{"compound": "BeBa₂H₆", "space_group": "I4̄2m", "method": "DFT-r2SCAN", "D_calc [g/cc]": 3.24, "cohesion energy [eV atom⁻¹]": 2.88}
{"compound": "Ir₂Th₂C", "space_group": "P3̄m1", "method": "DFT-r2SCAN", "D_calc [g/cc]": 13.60, "formation energy with respect to competing phases [meV per atom]": 641, "cohesion energy [eV atom⁻¹]": 6.98, "electronic DOS g(EF) [per eV per atom]": 0.59}
{"compound": "NaCl-type SrTe", "experiment": "density = 4.83 g/cm³ (rock-salt), cohesive energy = 165 kcal/mol", "method": "DFT-PBE", "D_calc [g/cc]": 4.71, "cohesion energy [eV atom⁻¹]": 3.76}
{"compound": "PtSrGe", "space_group": "Pnma", "system": "no spin", "method": "DFT-r2SCAN", "D_calc [g/cc]": 9.12, "cohesion energy [eV atom⁻¹]": 4.64, "electronic DOS g(EF) [per eV per atom]": 0.49}
{"compound": "LiCsO", "space_group": "P2₁/m", "method": "r2SCAN+rVV10", "D_calc [g/cc]": 4.52, "formation energy with respect to competing phases [meV per atom]": 35, "cohesion energy [eV atom⁻¹]": 3.31}
{"compound": "ordered Cs₀.₅K₀.₅PS₃", "space_group": "C2", "method": "r2SCAN+rVV10", "D_calc [g/cc]": 2.61, "formation energy with respect to competing phases [meV per atom]": 10, "cohesion energy [eV atom⁻¹]": 3.54}
{"compound": "LiScCrSe3", "space_group": "P6322", "method": "r2SCAN+rVV10", "D_calc [g/cc]": 4.78, "formation energy with respect to competing phases [meV per atom]": 52, "cohesion energy [eV atom⁻¹]": 4.36, "electronic DOS g(EF) [per eV per atom]": 0.15}
{"compound": "CuCaOF", "space_group": "P4/nmm", "method": "DFT-r2SCAN", "D_calc [g/cc]": 4.82, "formation energy with respect to competing phases [meV per atom]": 360, "cohesion energy [eV atom⁻¹]": 4.66}